compound & symmetry & theory & calculated E$_{gap}$ [eV] \\
\hline
Pt$_{5}$Al$_{3}$ & Cmmm, orthorhombic & r2SCAN & 0.00 \\
K$_{2}$PbUBr$_{8}$ & P2/m, monoclinic & r²SCAN+U & 1.24 \\
Y$_{6}$PtTe$_{3}$Se$_{2}$ & C2/m, monoclinic & r²SCAN+rVV10 & 0.00 \\
Mn$_{2}$P$_{2}$S$_{7}$ & C2, monoclinic & HSE06 & 2.95 \\
Ca$_{2}$Pd$_{3}$Sn & R$\bar{3}$m, rhombohedral & HSE06 & 0.00 \\
K$_{2}$SrUCl$_{8}$ & P2/m, monoclinic & HSE06 & 3.17 \\
LaPdCuSn$_{2}$ & P2$_{1}$/m, monoclinic & r2SCAN & 0.00 \\
RaAc$_{2}$Mn$_{2}$O$_{7}$ & I4/mmm, tetragonal & HSE06 & 0.00 \\
RbCaAsO$_{4}$ & Cmcm, orthorhombic & HSE06 & 5.56 \\
podlesnoite (BaCa$_{2}$(CO$_{3}$)$_{2}$F$_{2}$) & - & GW (G₀W₀@r²SCAN) & 8.72 \\
CaYAgS3 & C2/m & HSE06 & 1.59 \\
CsCm$_{2}$Ti$_{2}$NbO$_{10}$ & Cm, monoclinic & HSE06 & 3.13 \\